Relaxed structures from a DFT study of interstitial Ga at the Frank partial of interstitial type in Si (Fd-3m)

They can include metastable forms and reference structures, such as a clean host or a free molecule. Learned potentials proposed many of the starting structures, and made any amorphous part.

The defect in the dipole's cell (GaSi624, net moment 1 μB), relaxed in r2SCAN:
625
Lattice="20.0514 -20.3168 -0.0005 20.2121 20.3168 -0.0013 0 0 15.3992" pbc="T T T"
Si 25.355 -12.411 0.01
Si 25.366 -10.074 0.038
Si 18.647 -9.763 0.016
Si 14.116 -9.159 0.009
Si 20.895 -9.019 0.028
Si 14.129 -6.77 0.041
Si 29.939 -6.716 0.044
Si 29.973 -4.381 0.05
Si 18.799 9.018 0.031
Si 25.578 9.192 0.008
Si 21.046 9.772 0.013
Si 14.325 10.05 0.05
Si 14.337 12.395 0.021
Si 27.651 -9.557 0.075
Si 27.649 -7.187 0.072
Si 20.913 -6.67 0.058
Si 23.19 -5.987 0.07
Si 16.362 -5.903 0.057
Si 23.225 -3.611 0.099
Si 16.37 -3.524 0.1
Si 25.508 -2.895 0.103
Si 11.797 -2.81 0.115
Si 18.642 -2.746 0.096
Si 25.305 -0.472 0.113
Si 18.651 -0.372 0.137
Si 20.897 0.376 0.101
Si 21.028 2.748 0.099
Si 14.165 2.889 0.15
Si 27.84 2.945 0.089
Si 23.317 3.53 0.099
Si 16.451 3.601 0.118
Si 23.331 5.913 0.054
Si 16.497 5.977 0.084
Si 9.781 6.553 0.117
Si 18.775 6.667 0.063
Si 25.563 6.801 0.05
Si 12.048 7.126 0.102
Si 12.046 9.503 0.08
Si 9.761 4.159 0.167
Si 14.17 0.469 0.261
Si 11.911 -0.296 0.417
Si 27.419 0.524 0.425
Si 8.299 -1.338 1.476
Si 6.011 -1.135 1.607
Si 31.325 1.405 1.608
Si 5.955 1.126 1.664
Si 33.618 1.161 1.698
Si 22.082 18.35 1.748
Si 19.754 -19.148 1.772
Si 6.383 -4.761 1.848
Si 8.502 -3.631 1.844
Si 35.77 -1.931 1.806
Si 33.639 -1.101 1.767
Si 3.846 1.955 1.754
Si 37.823 1.98 1.761
Si 22.128 16.01 1.845
Si 19.935 19.158 1.775
Si 24.12 -16.063 1.876
Si 17.565 -15.995 1.859
Si 19.758 -15.207 1.869
Si 26.444 -13.259 1.937
Si 13.092 -13.18 1.885
Si 19.754 -12.877 1.904
Si 15.274 -12.22 1.9
Si 21.988 -12.156 1.918
Si 15.275 -9.866 1.931
Si 10.811 -9.558 1.902
Si 17.502 -9.021 1.944
Si 10.854 -7.183 1.892
Si 33.329 -4.735 1.913
Si 35.618 -4.242 1.884
Si 31.2 3.722 1.869
Si 6.364 4.735 1.898
Si 33.326 4.813 1.861
Si 28.843 7.241 1.906
Si 22.195 9.035 1.941
Si 28.885 9.615 1.899
Si 24.42 9.901 1.927
Si 17.705 12.151 1.921
Si 24.428 12.256 1.892
Si 19.938 12.884 1.901
Si 26.611 13.232 1.872
Si 13.25 13.252 1.948
Si 19.934 15.215 1.865
Si 28.742 -10.454 2.01
Si 22.004 -9.824 1.951
Si 24.28 -9.21 1.965
Si 31.008 -7.537 2.015
Si 24.295 -6.854 1.986
Si 17.51 -6.662 1.978
Si 26.578 -6.248 1.992
Si 12.977 -6.025 1.97
Si 19.768 -5.897 1.986
Si 26.628 -3.849 2.004
Si 12.964 -3.591 2.03
Si 28.99 -3.608 2.023
Si 19.789 -3.536 2.017
Si 22.067 -2.813 2.021
Si 15.224 -2.737 2.036
Ga 29.361 -1.25 2.014
Si 21.966 -0.435 2.029
Si 24.168 0.322 2.009
Si 24.472 2.72 2.028
Si 17.593 2.796 2.046
Si 19.882 3.528 2.023
Si 19.918 5.893 1.99
Si 26.723 6.064 1.986
Si 13.112 6.197 2.032
Si 22.179 6.672 1.973
Si 15.39 6.822 2.007
Si 8.697 7.486 2.028
Si 15.412 9.186 1.977
Si 17.686 9.816 1.954
Si 10.964 10.411 2.013
Si 17.559 0.42 2.096
Si 10.792 3.153 2.127
Si 26.757 3.621 2.076
Si 13.072 3.792 2.068
Si 15.297 -0.342 2.16
Si 10.873 0.717 2.419
Si 27.36 -0.093 2.712
Si 8.825 -0.068 3.338
Si 5.03 -1.923 3.553
Si 30.916 0.313 3.613
Si 7.152 1.595 3.585
Si 34.679 1.957 3.605
Si 20.761 -18.343 3.703
Si 32.46 -1.543 3.728
Si 2.875 -1.157 3.662
Si 36.834 -1.138 3.7
Si 2.845 1.155 3.678
Si 36.827 1.177 3.677
Si 18.92 18.355 3.702
Si 20.834 -16.001 3.79
Si 23.05 -15.266 3.804
Si 16.475 -15.223 3.791
Si 23.08 -12.953 3.841
Si 16.436 -12.903 3.823
Si 18.647 -12.104 3.834
Si 11.972 -10.189 3.83
Si 9.707 -6.532 3.809
Si 5.179 -4.211 3.763
Si 9.725 -4.144 3.792
Si 32.254 -3.864 3.842
Si 25.364 -0.63 3.789
Si 7.446 3.879 3.819
Si 34.518 4.247 3.784
Si 30.075 4.342 3.836
Si 30.034 6.68 3.83
Si 32.166 7.781 3.82
Si 27.74 10.266 3.827
Si 21.05 12.113 3.828
Si 27.783 12.627 3.802
Si 23.26 12.927 3.813
Si 16.614 12.957 3.842
Si 23.223 15.247 3.775
Si 16.642 15.271 3.807
Si 18.857 16.012 3.786
Si 25.36 -12.401 3.863
Si 25.373 -10.059 3.893
Si 18.644 -9.767 3.867
Si 27.657 -9.533 3.93
Si 14.131 -9.143 3.861
Si 20.89 -9.03 3.88
Si 27.654 -7.152 3.933
Si 14.138 -6.758 3.893
Si 20.903 -6.686 3.908
Si 23.177 -6.021 3.913
Si 16.372 -5.894 3.909
Si 23.207 -3.662 3.934
Si 25.484 -2.997 3.927
Si 21.04 2.747 3.948
Si 23.321 3.532 3.932
Si 23.334 5.915 3.899
Si 16.497 5.977 3.934
Si 18.776 6.668 3.913
Si 25.561 6.811 3.895
Si 18.799 9.019 3.881
Si 25.578 9.2 3.856
Si 12.044 9.505 3.939
Si 21.047 9.772 3.863
Si 14.324 10.051 3.901
Si 14.337 12.395 3.871
Si 29.936 -6.642 3.982
Si 29.968 -4.274 4.038
Si 16.381 -3.517 3.954
Si 11.797 -2.81 3.966
Si 18.657 -2.74 3.953
Si 18.695 -0.368 4.019
Si 20.964 0.374 4
Si 14.166 2.889 4.002
Si 28.073 3.073 4.036
Si 16.452 3.601 3.97
Si 9.758 4.16 4.018
Si 9.779 6.555 3.969
Si 12.046 7.128 3.955
Si 14.17 0.469 4.114
Si 11.909 -0.296 4.269
Si 28.731 0.749 4.337
Si 8.294 -1.337 5.326
Si 6.006 -1.134 5.456
Si 5.95 1.127 5.515
Si 31.657 1.49 5.539
Si 19.751 -19.145 5.626
Si 35.861 -1.955 5.632
Si 33.762 -1.1 5.602
Si 33.882 1.162 5.585
Si 3.84 1.955 5.605
Si 37.819 1.985 5.623
Si 22.08 18.354 5.597
Si 19.932 19.16 5.624
Si 24.119 -16.063 5.726
Si 17.568 -15.989 5.712
Si 19.763 -15.201 5.721
Si 13.112 -13.164 5.747
Si 10.855 -7.181 5.745
Si 6.382 -4.76 5.697
Si 35.634 -4.254 5.737
Si 8.501 -3.631 5.694
Si 6.363 4.736 5.748
Si 33.364 4.836 5.736
Si 24.428 12.257 5.742
Si 19.937 12.885 5.749
Si 26.611 13.233 5.723
Si 19.934 15.216 5.714
Si 22.126 16.013 5.693
Si 26.444 -13.256 5.788
Si 19.761 -12.87 5.756
Si 15.29 -12.208 5.758
Si 21.996 -12.144 5.77
Si 15.285 -9.855 5.785
Si 22.016 -9.809 5.802
Si 10.813 -9.555 5.755
Si 24.293 -9.182 5.819
Si 17.512 -9.009 5.797
Si 24.314 -6.818 5.841
Si 17.525 -6.648 5.83
Si 12.978 -6.024 5.822
Si 19.788 -5.879 5.838
Si 33.336 -4.727 5.764
Si 24.53 0.348 5.843
Si 24.521 2.757 5.835
Si 31.254 3.757 5.754
Si 19.92 5.892 5.839
Si 26.72 6.1 5.832
Si 22.182 6.67 5.821
Si 28.847 7.257 5.763
Si 22.197 9.033 5.79
Si 15.411 9.187 5.826
Si 28.886 9.626 5.758
Si 17.685 9.818 5.803
Si 24.421 9.902 5.778
Si 17.704 12.154 5.77
Si 13.254 13.259 5.796
Si 28.744 -10.447 5.862
Si 31.014 -7.536 5.892
Si 26.599 -6.193 5.857
Si 26.633 -3.776 5.876
Si 12.965 -3.591 5.881
Si 19.824 -3.513 5.868
Si 28.916 -3.114 5.928
Si 22.12 -2.793 5.866
Si 15.226 -2.737 5.886
Si 22.21 -0.411 5.875
Si 17.562 0.42 5.948
Si 17.599 2.796 5.895
Si 19.889 3.528 5.87
Si 26.757 3.68 5.905
Si 13.071 3.793 5.917
Si 13.111 6.198 5.883
Si 15.389 6.823 5.856
Si 8.696 7.491 5.878
Si 10.966 10.412 5.876
Si 15.299 -0.344 6.011
Si 10.791 3.153 5.976
Si 28.937 -0.632 6.309
Si 10.869 0.717 6.268
Si 8.82 -0.068 7.188
Si 30.951 0.124 7.287
Si 5.026 -1.922 7.404
Si 7.148 1.595 7.434
Si 32.581 -1.568 7.528
Si 2.871 -1.156 7.515
Si 2.841 1.156 7.532
Si 34.757 1.968 7.537
Si 20.756 -18.342 7.561
Si 20.835 -16 7.642
Si 5.177 -4.21 7.613
Si 9.723 -4.143 7.642
Si 36.85 -1.142 7.561
Si 36.884 1.171 7.575
Si 23.221 15.25 7.623
Si 18.863 16.01 7.639
Si 18.933 18.352 7.561
Si 23.052 -15.263 7.655
Si 16.495 -15.212 7.651
Si 16.449 -12.892 7.68
Si 23.084 -12.95 7.692
Si 25.363 -12.393 7.713
Si 18.66 -12.09 7.687
Si 11.959 -10.216 7.682
Si 25.379 -10.05 7.742
Si 18.659 -9.751 7.719
Si 14.122 -9.156 7.712
Si 20.907 -9.005 7.73
Si 14.136 -6.765 7.743
Si 9.705 -6.53 7.66
Si 32.252 -3.857 7.681
Si 7.445 3.879 7.668
Si 29.984 4.206 7.679
Si 34.544 4.256 7.655
Si 23.34 5.91 7.743
Si 29.992 6.591 7.68
Si 32.133 7.739 7.671
Si 18.8 9.02 7.728
Si 25.577 9.206 7.711
Si 21.046 9.774 7.709
Si 14.325 10.053 7.75
Si 27.738 10.272 7.682
Si 21.049 12.114 7.676
Si 14.339 12.399 7.72
Si 27.781 12.632 7.656
Si 23.258 12.931 7.66
Si 16.617 12.955 7.696
Si 16.648 15.269 7.665
Si 27.664 -9.518 7.78
Si 27.659 -7.133 7.784
Si 20.931 -6.654 7.76
Si 29.921 -6.545 7.802
Si 23.211 -5.967 7.77
Si 16.372 -5.896 7.758
Si 29.933 -4.133 7.842
Si 23.258 -3.59 7.797
Si 16.386 -3.517 7.8
Si 25.546 -2.878 7.814
Si 11.795 -2.81 7.815
Si 18.668 -2.738 7.797
Si 18.739 -0.367 7.84
Si 21.034 0.371 7.805
Si 21.059 2.746 7.786
Si 14.166 2.886 7.847
Si 27.914 2.864 7.833
Si 23.345 3.522 7.767
Si 16.452 3.601 7.815
Si 16.497 5.977 7.781
Si 9.78 6.556 7.817
Si 18.775 6.669 7.759
Si 25.562 6.818 7.751
Si 12.046 7.127 7.807
Si 12.046 9.505 7.793
Si 25.564 -0.453 7.875
Si 9.758 4.161 7.866
Si 14.165 0.467 7.958
Si 11.906 -0.297 8.116
Si 27.813 0.341 8.133
Si 8.29 -1.337 9.175
Si 6.002 -1.134 9.308
Si 31.418 1.37 9.28
Si 5.948 1.126 9.365
Si 33.702 1.158 9.392
Si 19.772 -19.148 9.5
Si 6.38 -4.756 9.548
Si 8.498 -3.629 9.543
Si 35.862 -1.946 9.493
Si 33.761 -1.104 9.458
Si 3.839 1.956 9.457
Si 37.848 1.984 9.512
Si 22.13 16.011 9.546
Si 22.083 18.351 9.454
Si 19.937 19.159 9.486
Si 24.12 -16.062 9.576
Si 17.577 -15.99 9.571
Si 19.768 -15.199 9.575
Si 26.446 -13.254 9.636
Si 13.09 -13.194 9.593
Si 19.764 -12.869 9.608
Si 15.273 -12.223 9.605
Si 21.997 -12.142 9.62
Si 15.278 -9.867 9.633
Si 10.81 -9.562 9.604
Si 17.507 -9.015 9.646
Si 10.855 -7.186 9.593
Si 33.326 -4.73 9.608
Si 35.624 -4.246 9.584
Si 31.201 3.673 9.58
Si 6.364 4.738 9.597
Si 33.321 4.798 9.578
Si 28.84 7.233 9.611
Si 22.193 9.034 9.635
Si 28.886 9.61 9.604
Si 24.413 9.912 9.624
Si 17.709 12.15 9.62
Si 24.423 12.265 9.591
Si 19.941 12.883 9.6
Si 26.607 13.238 9.573
Si 13.253 13.26 9.643
Si 19.939 15.214 9.566
Si 28.744 -10.444 9.708
Si 22.017 -9.807 9.652
Si 24.293 -9.181 9.668
Si 31 -7.489 9.715
Si 24.313 -6.817 9.694
Si 17.522 -6.654 9.679
Si 26.594 -6.198 9.712
Si 12.977 -6.027 9.67
Si 19.785 -5.881 9.687
Si 26.63 -3.787 9.74
Si 12.965 -3.592 9.728
Si 19.817 -3.517 9.719
Si 22.106 -2.786 9.723
Si 15.227 -2.738 9.731
Si 17.6 2.796 9.736
Si 24.478 2.755 9.715
Si 19.89 3.527 9.707
Si 26.734 3.628 9.742
Si 19.918 5.892 9.682
Si 26.719 6.069 9.676
Si 13.115 6.187 9.726
Si 22.179 6.67 9.662
Si 15.391 6.821 9.704
Si 8.698 7.493 9.726
Si 15.415 9.185 9.673
Si 17.689 9.815 9.653
Si 10.958 10.442 9.709
Si 28.906 -3.135 9.824
Si 22.134 -0.409 9.758
Si 15.304 -0.344 9.845
Si 17.572 0.419 9.769
Si 24.405 0.356 9.775
Si 10.792 3.151 9.823
Si 13.073 3.786 9.763
Si 10.868 0.716 10.114
Si 28.81 -0.692 10.178
Si 8.822 -0.068 11.035
Si 30.852 0.082 11.128
Si 5.026 -1.922 11.259
Si 7.152 1.595 11.281
Si 20.771 -18.343 11.426
Si 32.53 -1.582 11.354
Si 2.87 -1.158 11.373
Si 36.839 -1.143 11.423
Si 2.853 1.154 11.39
Si 36.798 1.171 11.407
Si 34.638 1.939 11.352
Si 18.924 18.354 11.419
Si 20.84 -16.001 11.494
Si 23.055 -15.263 11.505
Si 16.472 -15.226 11.496
Si 23.084 -12.95 11.541
Si 16.435 -12.904 11.526
Si 18.648 -12.099 11.535
Si 11.956 -10.224 11.529
Si 9.704 -6.531 11.506
Si 5.178 -4.21 11.466
Si 9.723 -4.144 11.489
Si 32.246 -3.874 11.534
Si 7.446 3.878 11.517
Si 29.967 4.174 11.522
Si 34.514 4.235 11.497
Si 29.99 6.568 11.525
Si 32.125 7.729 11.517
Si 25.571 9.207 11.548
Si 27.735 10.269 11.524
Si 21.05 12.111 11.529
Si 27.78 12.629 11.5
Si 23.259 12.928 11.516
Si 16.618 12.954 11.542
Si 23.223 15.248 11.478
Si 16.646 15.269 11.507
Si 18.86 16.011 11.487
Si 25.363 -12.396 11.562
Si 25.377 -10.053 11.591
Si 18.651 -9.759 11.567
Si 27.662 -9.527 11.629
Si 14.117 -9.161 11.559
Si 20.9 -9.012 11.579
Si 27.656 -7.145 11.634
Si 14.132 -6.77 11.591
Si 20.922 -6.661 11.609
Si 23.201 -5.975 11.621
Si 16.367 -5.9 11.606
Si 23.239 -3.598 11.65
Si 16.378 -3.521 11.649
Si 18.655 -2.741 11.645
Si 21.027 2.752 11.64
Si 23.302 3.543 11.625
Si 23.322 5.923 11.593
Si 16.498 5.976 11.63
Si 18.777 6.666 11.609
Si 25.548 6.822 11.58
Si 12.049 7.119 11.642
Si 18.8 9.018 11.58
Si 12.049 9.493 11.614
Si 21.047 9.769 11.562
Si 14.327 10.049 11.595
Si 14.342 12.393 11.564
Si 29.92 -6.563 11.657
Si 29.93 -4.155 11.72
Si 25.524 -2.889 11.67
Si 11.796 -2.81 11.662
Si 25.495 -0.464 11.749
Si 18.684 -0.369 11.689
Si 20.948 0.379 11.657
Si 27.886 2.841 11.687
Si 14.168 2.886 11.696
Si 16.455 3.601 11.662
Si 9.759 4.157 11.715
Si 9.781 6.551 11.664
Si 14.168 0.468 11.798
Si 11.909 -0.297 11.959
Si 27.741 0.312 12.037
Si 8.299 -1.337 13.025
Si 6.012 -1.134 13.157
Si 5.962 1.126 13.217
Si 33.627 1.143 13.248
Si 31.328 1.322 13.157
Si 19.736 -19.149 13.337
Si 35.815 -1.945 13.341
Si 33.698 -1.12 13.303
Si 3.855 1.954 13.308
Si 37.799 1.977 13.339
Si 22.073 18.352 13.309
Si 19.923 19.158 13.343
Si 24.122 -16.064 13.426
Si 17.566 -15.996 13.413
Si 19.76 -15.206 13.42
Si 13.079 -13.203 13.439
Si 10.807 -9.563 13.449
Si 10.852 -7.186 13.44
Si 6.383 -4.76 13.397
Si 35.628 -4.251 13.43
Si 8.502 -3.631 13.392
Si 31.183 3.643 13.426
Si 6.365 4.733 13.446
Si 33.302 4.786 13.423
Si 28.835 7.235 13.449
Si 28.883 9.61 13.446
Si 24.428 12.254 13.442
Si 26.61 13.233 13.422
Si 19.933 15.215 13.416
Si 22.125 16.012 13.397
Si 26.444 -13.261 13.484
Si 19.757 -12.875 13.454
Si 15.264 -12.23 13.452
Si 21.991 -12.15 13.468
Si 15.272 -9.873 13.481
Si 22.01 -9.815 13.5
Si 24.285 -9.193 13.517
Si 17.5 -9.021 13.494
Si 31.022 -7.576 13.52
Si 24.303 -6.83 13.543
Si 17.513 -6.661 13.527
Si 12.974 -6.029 13.518
Si 19.774 -5.889 13.536
Si 33.338 -4.743 13.452
Si 19.916 5.893 13.538
Si 26.699 6.095 13.506
Si 22.179 6.67 13.523
Si 22.195 9.033 13.491
Si 15.412 9.186 13.524
Si 17.686 9.816 13.503
Si 24.42 9.898 13.478
Si 10.969 10.384 13.536
Si 17.704 12.153 13.472
Si 19.937 12.884 13.451
Si 13.258 13.245 13.488
Si 28.744 -10.461 13.553
Si 26.584 -6.22 13.56
Si 26.611 -3.812 13.586
Si 12.961 -3.594 13.577
Si 19.8 -3.526 13.568
Si 22.084 -2.795 13.573
Si 15.22 -2.74 13.581
Si 22.043 -0.416 13.586
Si 17.537 0.421 13.622
Si 24.275 0.364 13.577
Si 17.592 2.797 13.591
Si 24.441 2.764 13.557
Si 19.881 3.53 13.569
Si 26.688 3.676 13.556
Si 13.073 3.791 13.613
Si 13.113 6.196 13.577
Si 15.391 6.822 13.554
Si 8.697 7.481 13.574
Si 28.885 -3.168 13.7
Si 15.283 -0.345 13.697
Si 10.793 3.152 13.674
Si 10.877 0.716 13.965
Si 28.702 -0.698 14.158
Si 8.829 -0.07 14.887
Si 5.034 -1.924 15.104
Si 30.764 0.052 15.073
Si 7.16 1.595 15.136
Si 32.47 -1.593 15.216
Si 2.88 -1.158 15.216
Si 2.85 1.154 15.228
Si 36.776 1.169 15.25
Si 34.614 1.937 15.188
Si 20.765 -18.345 15.253
Si 20.834 -16.005 15.34
Si 16.472 -15.227 15.339
Si 5.179 -4.212 15.313
Si 9.725 -4.144 15.34
Si 36.797 -1.146 15.276
Si 34.516 4.236 15.333
Si 23.223 15.246 15.325
Si 18.855 16.012 15.338
Si 18.893 18.356 15.271
Si 23.049 -15.27 15.353
Si 23.076 -12.959 15.389
Si 16.434 -12.905 15.371
Si 18.646 -12.102 15.382
Si 11.955 -10.217 15.376
Si 9.705 -6.532 15.356
Si 32.251 -3.903 15.375
Si 7.448 3.88 15.368
Si 29.964 4.207 15.359
Si 29.987 6.59 15.368
Si 32.125 7.739 15.363
Si 27.738 10.265 15.373
Si 21.049 12.113 15.378
Si 27.782 12.627 15.35
Si 23.26 12.926 15.363
Si 16.613 12.958 15.395
Si 16.641 15.273 15.362
